DFT results

When the yttrium bismuth chromium oxide YBi3Cr4O12 (Pm) is calculated with r2SCAN+U, the m_h at 8° to the (001) plane normal is 1.3 mₑ, the m_h* (8° from a) is 2.0 mₑ and the hole effective mass along b is 6.7 mₑ. When the indium chromium fluoride In3CrF6 (P4/mnc) is calculated with r2SCAN+U, the energy separation to the next valence band of the same spin is 0.57 eV. We ran DFT (r2SCAN) on intermetallic SrMgAgIn2 (Imm2) and found that its wavelength of the reflectance dip is 420 nm and its reflectance R(λ_dip) is 51 %. We ran DFT (r2SCAN) on intermetallic Ti2Nb8Mo (C2/m) (remark: metallic, and in good metals electrons carry most of the heat) and found that its ratio of bulk modulus to shear modulus is 3.97, its speed of longitudinal sound waves is 5.29 km/s, its transverse wave speed c_T is 2.30 km/s, its average sound speed v_avg is 2.59 km/s, its Debye temperature θ_D is 297 K and its minimum lattice thermal conductivity is 0.81 W/(m·K). When the ruthenium osmium telluride RuOsTe4 (P2/m) is calculated with DFT (r2SCAN), the V/N is 23.2 Å³/atom. We ran r2SCAN+rVV10 shifted to the HSE06 gap on C14H18Fe (P-1) and found that its RI (long-wavelength limit) is 1.81, its high-frequency dielectric constant is 3.28, its refractive index at a wavelength of 589 nm is 1.86, its Δn(λ → ∞) is 0.100, its Δn(589 nm) is 0.136 and its direct absorption edge (α = 1 μm⁻¹) is 2.87 eV. We ran DFT (r2SCAN) on Nb2Mn5AlB2 (P4/mbm) and found that its V/N is 11.8 Å³/atom. When intermetallic Sr7Ca (Fm-3m) is calculated with DFT (r2SCAN), the ΔH_f is 0.01 eV per atom. We ran DFT (r2SCAN) on intermetallic Sr2PtZn3 (Fmmm) and found that its elastic constant C11 is 52.6 GPa, its elastic constant C12 is 33.2 GPa, its elastic constant C13 is 32.3 GPa, its elastic constant C22 is 87.3 GPa, its elastic constant C23 is 49.0 GPa and its elastic constant C33 is 87.0 GPa. When intermetallic LaRuIr2Al4 (R-3m) is calculated with DFT (r2SCAN), the absorption cross section per particle volume (C_abs/V) for a small sphere immersed in water, 400 to 700 nm is 18 μm²/μm³ and the absorption cross section per particle volume (C_abs/V) for a small sphere immersed in water, 700 to 1350 nm is 5.8 μm²/μm³. We ran r2SCAN+U on Tl3UF8 (I4/mmm) and found that its 5f orbital population per U atom (occupied states) is 2.3, its occupied U 5f band center relative to the valence band maximum is -2.30 eV, its 2p orbital population per F atom (occupied states) is 5.5 and its occupied F 2p band center relative to the valence band maximum is -3.67 eV. We ran r2SCAN+rVV10 shifted to the HSE06 gap on La6FeCl11 (C2/m) and found that its calculated absorption edge offset above E_g is 0.50 eV, its direct absorption edge (α = 10 μm⁻¹) is 1.56 eV, its 589 nm absorption coefficient due to k-conserving transitions is 7.8 per μm and its ideal solar cell efficiency for a 0.5 μm thick absorber with direct absorption only is 16.2 %.